Simulation summary

| crystal | symmetry | system | theory | remark | result |
|---|---|---|---|---|---|
| solid Zn(C11H22N2OPS)2 (C11H22N2OPS has SMILES CC(C)P([S-])(=NC(=O)N1CCCC1)C(C)C) | - | molecular crystal, space group P-1, 2 formula units per primitive cell | r²SCAN+rVV10//rev-vdW-DF2 | the same calculation in rev-vdW-DF2 missed its lab check on differences between like compounds; melting and decomposition are ignored; a very soft mode may overstate the entropy and pressure | log10 of the vapor pressure in Pa (225 °C) 0.4; log10 of the vapor pressure in Pa (275 °C) 2.3; log10 of the vapor pressure in Pa (325 °C) 3.9 |
| bulk BP (F-43m) in which Si substitutes for 3.12% of the B (N_Si = 1.3×10²¹ cm⁻³) | - | periodically repeated neutral dopants, lattice constants fixed at the undoped r2SCAN values | r2SCAN | not checked against measurements | mean linear lattice strain if the cell were freed 0.507 %; linear lattice strain per dopant density 3.78 Å³; computed change in the band gap from the dopants' lattice strain alone 0.021 eV |
| clean Ge(100)-p(2×2) surface with asymmetric dimers | - | C atom (in C2H6In; bonded to 3 H and In; one of 2 alike) of the adsorbed product of the step InMe3 → InMe2* + Me*, 0.78 nm⁻² coverage | r²SCAN on r²SCAN+rVV10 geometries | the product may have lower forms | Bader charge of C (ground state) -0.29 e; Bader charge of C (with the core hole, counting its charge) -1.20 e; adsorbate's gain of Bader electrons with the core hole (which overstates the charge transfer) 0.30 |
| threefold-coordinated Si atom with one dangling bond and three O neighbours, near the interface between SiO2 and Si0.75Ge0.25(110) strained to the Si lattice | - | 4.3 Å into the amorphous SiO2 from interface 2, total charge 0, reaction: Si-H → bare Si + H on a nearby anion | r²SCAN + transition-state theory with a kT/h prefactor | one path at one site in one model; the same calculation in HSE06 missed its lab check | log10 of the zero-point-corrected forward rate per second (at 125 °C) -33.4; log10 of the zero-point-corrected forward rate per second (at 400 °C) -14.2 |
| indium gallium oxide (amorphous, 1 In per 1 Ga) | - | O atom (bonded to 2 In and 1 Ga; 3.29 Å from the defect) at an O vacancy (charge 0; the missing O was bonded to 3 In and 1 Ga; nearest metals Ga at 1.6 Å, In at 2.1 Å, In at 2.6 Å, In at 2.6 Å and Ga at 3.6 Å) | r2SCAN | not checked against measurements; a learned potential made the glass; with the core hole its sign may differ | initial-state O 1s binding-energy shift (relative to its element's mean in the defect-free film) -0.07 eV; initial-state O 1s binding-energy shift (relative to the same atom without the defect) 0.17 eV |
| 5-atom Co cluster on the bare AlN(10-10) surface | - | lowest-energy structure found, unreacted with the surface | rev-vdW-DF2 | the same calculation in r2SCAN+rVV10 missed its lab check | binding energy per atom against isolated adatoms (positive if bound) 0.99 eV; energy to detach one atom as an isolated adatom 1.88 eV; energy per atom relative to the bulk metal 1.37 eV; binding energy per atom against free atoms (positive if bound) 3.80 eV; energy to split into adsorbed clusters of 3 and 2 atoms 1.56 eV |
| Ta5N6 | P63/mcm | interstitial H, under 1 bar of H2, if no compound forms | r2SCAN | not checked against measurements; the real crystal is probably full of vacancies, unlike this ideal one | log10 of the solubility in H atoms per host atom (100 °C) -14.0; log10 of the solubility in H atoms per host atom (400 °C) -9.5; log10 of the solubility in H atoms per host atom (800 °C) -7.5 |
| hydrogenated amorphous silicon carbide (SiC:H) with 42% H (modelled as Si40C44H60) | - | reaction Si-C + HBr → Si-Br + H-C of one molecule with one Si-C bond, at one 1.9 Å bond picked for a low transition state, with the attacked Si bonded to 4 C, and the leaving C to 4 Si at angles of 84°, 104° and 136° to the bond | r²SCAN+rVV10 | this method missed its lab check on reaction energies; the glass is a bond-switching model | free energy of reaction (each gas at 1 bar, 25 °C) 0.89 eV; free energy of reaction (each gas at 1 bar, 400 °C) 1.51 eV; free energy of reaction (each gas at 1 bar, 900 °C) 2.30 eV |
| a-In–Ga–Zn–O with cation ratio In:Ga:Zn = 2:1:3 | - | Zn atom (with a share of the trapped electrons; neighbours O at 1.95, 2.04 and 2.11 Å; nearest metal In at 2.71 Å; 4.38 Å from the defect) at an O vacancy holding one H (charge -1; as H on metal; the missing O was bonded to 2 In and 1 Ga; nearest metals Ga at 2.0 Å, In at 2.4 Å, In at 2.4 Å, Zn at 3.1 Å and Ga at 3.1 Å) | r2SCAN | a learned potential made the glass; it may ionize in a larger cell; metals trap two of the electrons, and in HSE06 such forms are almost never as stable as charge +1; includes a lasting rearrangement of the glass | gain of s electrons in the atom's sphere (relative to the same atom without the defect) 0.08 |
| the gas-phase ion-pair formation e⁻ + YCl2(NHtBu) → YCl2⁻ + NHtBu⁺ (rearranged) + e⁻ | - | - | CCSD(T)//ωB97X-D3(BJ) | not checked against measurements | thermochemical threshold energy at 0 K 7.59 eV |
| Ge-Si bond oxidation by H2O2 + HF in water (SiGe, cluster model GeH3-SiH3) | - | 3 additional explicit water molecules, 1 M preassociated etchant, stepwise oxidation | ωB97M-V/SMD//B3LYP-D4 | this method missed its lab check | Gibbs energy of the reactant complex relative to the separated reactants (25 °C) 23.7 kJ/mol; Gibbs energy of the intermediate relative to the separated reactants (with the bond whole, 25 °C) 108.9 kJ/mol; Gibbs energy of the second transition state relative to the separated reactants (Ge-O forms, Ge-Si breaks, O-O breaks and 2 H transfers, 25 °C) 128.4 kJ/mol; Gibbs energy of the product complex relative to the separated reactants (25 °C) -410.8 kJ/mol |
| cubic boron arsenide | - | Sb_B defect, total magnetization (μB): 1 for q = +1, 0 for q = 0 | r2SCAN | from an extrapolated curve; such barriers missed their lab check, and real ones can be far lower | classical capture barrier from the configuration-coordinate curves (hole capture at charge 0) 0.93 eV |
| bare tetragonal SrTiO3(001), SrO-ended | - | ordered monolayer of the phosphonic acid C12H27O3P (R-PO(OH)2 → RPO3H* + H*, R = dodecyl, H* on a surface anion), 3.3 molecules per nm², 1 per cell | optB88-vdW on rev-vdW-DF2 geometries | this kind of calculation missed its lab check; such changes were mostly too negative; protons moved, so the layer isn't quite the equation's product; includes a rearrangement of the surface | change in work function on coating (the step in the vacuum level, with no band bending) 1.56 eV |
| LiF (lithium fluoride) | Fm-3m, no. 225 | cleavage along the (211) plane, interlayer spacing 0.81 Å at the cut, mixed Li/F termination on both faces | r2SCAN | - | density of broken bonds 41.0 per nm²; longitudinal elastic stiffness along the plane's normal 169 GPa |
| baddeleyite-type hafnia | - | Ca_Hf–Ta_Hf complex, charge 0, spin 1/2, about C1 symmetry, nucleus: Hf with 7 O at 2.02 to 2.36 Å, 2.04 Å from the atom with the most spin | r²SCAN on HSE06 geometries | this charge is never the stable one | net spin on the atom (in its Voronoi cell) -0.014 electrons |
| amorphous SiOCN with 11% H (modelled as Si40O40N18C10H14) | - | reaction Si-O + H2S → Si-SH + H-O of one molecule with one Si-O bond, at one 1.61 Å bond picked as typical, with the attacked Si bonded to 2 O, 1 N and 1 C, and the leaving O to 2 Si at an angle of 152° to the bond | r²SCAN on r²SCAN+rVV10 geometries | the same calculation in r2SCAN+rVV10 missed its lab check on reaction energies; the glass is a bond-switching model; the attacked bond doesn't fully break | reaction energy (from the free gas and the empty glass, negative if favourable) 2.34 eV |